Simulation summary

According to r2SCAN, Mg₄La₃Sc (space group P4/mmm) has a density of states within about 0.4 eV of the Fermi energy of 1.040 states/eV per atom.